Simulation summary

| Formula | System | Functional | Ga-Sb bond distance (bond to the leaving group) [angstrom] |
|---|---|---|---|
| intermediate IM2 in the attack of H3PO4 on GaCl2(H2O)-SbH2 (a molecular model of GaSb) leading to Ga–Sb cleavage in water | 3 further explicit waters, etchant at 1 mol/L, a path on which the metal first binds the new group; at this point: with the bond whole and a new group other than water on the metal | B3LYP-D4/C-PCM | 2.644 |